First-principles data

According to optB86b-vdW, Y3Sc2InN6 (P2/m) (remark: doubtful: it includes the strain energy of another functional's geometry) has an energy of mixing from Sc5InN6 and Y5InN6 in the P2/m structure of 52.65 meV/atom.